Computed values

At the G0W0@ωB97X-D3(BJ)//ωB97X-D3(BJ) level, gaseous AsH2(OH) (name: hydroxyarsine) (remark: not checked against measurements) shows a binding energy of the occupied level numbered 6 from the HOMO, degenerate sets counted once of 20.7 eV and a binding energy of the occupied level numbered 7 from the HOMO, degenerate sets counted once of 31.2 eV.